Calculated properties

rhombohedral BaTiO3 (R3m), Mg on Ti's site, with the pure elements as reservoirs by HSE (remark: a hybrid suits this metal reservoir poorly; not checked against measurements) => formation energy (EF = Eg/2) 3.72 eV, q minimizing the formation energy E_f(q) at EF = Eg/2 above the VBM -2 e, formation energy at the VBM for charge state +1 5.56 eV, formation energy at the VBM for charge state 0 6.09 eV, formation energy at the VBM for charge state -2 7.88 eV